Computed values

Within DFT (PBE), cubic silicon nitride (Si3N4) in Fd-3m, cubic (using the Ge3N4 cell parameters) is found to have an average nearest-neighbour interatomic distance of 1.952 Å and an average distance from the Si site to the atoms in its nearest-neighbour shell of 1.987 Å.